First-principles data

Q: What does DD-PBE0 on r2SCAN geometries give for a single Ru impurity in hydrogenated a-SiC with 42% H (charge +1, Fermi level at mid-gap, mean over cells' lowest sites) (remark: not checked against measurements; the glass is a bond-switching model)?
A: The solution energy relative to a free Ru atom is -3.11 eV.

Task: estimate the r2SCAN result for the La(Ga) defect in zinc indium gallium oxide ZnInGaO₄ (R3m, No. 160) (ordered model, neutral).
Answer: on-site spring constant k_min of lanthanum in the most compliant direction 17.7 eV/Å², intermediate principal value of the onsite force-constant tensor Φ_ii of the lanthanum atom 18.5 eV/Å² and on-site force constant of La along the stiffest direction 18.5 eV/Å²

Task: estimate the DLPNO-CCSD(T)/CBS//B3LYP-D4 plus ωB97M-V/SMD solvation result for the Si-N cleavage reaction in the SiN_x wet etch by aqueous HCl (model cluster SiF₃-NHSiH₃) (3 further explicit waters, etchant at 1 mol/L, its parts already together, an alternative to the lowest path found, associative path) (remark: this method missed its lab check; ωB97M-V's Si-N barriers are far below those from measured etch rates).
Answer: Gibbs free energy of activation ΔG‡ at 25 °C for the greatest climb from the reactants or any previously reached minimum 65.4 kJ/mol

Task: estimate the ωB97M-V/C-PCM//B3LYP-D4 result for the silicon nitride wet-etch step in which aqueous HF with HCl breaks the Si-N bond of the model cluster Si(OH)₃-N(SiH₃)₂ (3 further explicit waters, etchant at 1 mol/L, its parts already together, associative path) (remark: this method missed its lab check; the change with temperature is unreliable; ωB97M-V's Si-N barriers are far below those from measured etch rates).
Answer: per-bond log10 TST rate (rate in s⁻¹) for 1 M preassociated etchant at T = 80 °C 4.4

Task: estimate the r2SCAN result for C on O's site next to F on O's site in monoclinic HfO2 (P21/c) (charge -1, on the O site with 4 Hf at 2.14 to 2.25 Å and the O site with 3 Hf at 2.04 to 2.14 Å).
Answer: Bader charge on a single Hf atom at 1.7 Å from the defect centre 2.52 e, Bader charge on a single Hf atom at 1.8 Å from the defect centre 2.49 e, ⟨q_Bader⟩ over 2 O atoms at 2.7 Å from the defect centre -1.33 e, Bader charge on a single Hf atom at 2.7 Å from the defect centre 2.53 e, Bader charge on a single O atom at 2.9 Å from the defect centre -1.35 e and Bader charge on a single O atom at 3.0 Å from the defect centre -1.34 e

Q: What does ωB97M-V//r2SCAN+rVV10 give for an inhibitor layer of butanal (bound by butanal + H* → C4H9O*) on β-Si3N4(0001) with 6.0 OH and 6.0 NH per nm² (1.50 nm² cell) (remark: r2SCAN+rVV10 missed its lab check on layers' densities and losses; the slab has a lower form; this layer may not form)?
A: The differential reaction energy per molecule between coverages of 4 and 4.7 nm⁻² is -0.70 eV, the differential reaction energy per molecule between coverages of 4.7 and 5.3 nm⁻² is -0.98 eV, the differential reaction energy per molecule between coverages of 5.3 and 6 nm⁻² is -0.64 eV and the differential reaction energy per molecule between coverages of 6 and 6.7 nm⁻² is 3.84 eV.

Task: estimate the harmonic transition-state theory on optB88-vdW//rev-vdW-DF2 result for the reaction Ru(acac)* + O* → Ru* + CH3C(O)2CHC(CH3)O* on Ru(10-11) (acac: acetylacetonate) (remark: the same calculation in rev-vdW-DF2 missed its lab check on barriers; the saddle is only one stage's, and another may be higher; the barrier may be too low, as DFT didn't follow the whole path; DFT didn't follow the whole path; the saddle is mainly another motion than the bond's breaking).
Answer: log₁₀(k_−1/s⁻¹), reverse step, per site with θ = 1 for each reacting adsorbate, T = 300 °C 3.3

Task: estimate the PBEsol result for Si on Ta's site paired with one Ta vacancy in tantalum silicide TaSi₂ (P6₂22, No. 180) (remark: not checked against measurements).
Answer: E_b (> 0 is attractive) for Ta vacancy and Si on Ta's site 0.34 eV